Simulation summary

Crystal  Symmetry  Theory  Mean bond length at the Cs site for 5-fold coordination [Å]
CsRb3Li4Si2O8  No. 1  r2SCAN  3.056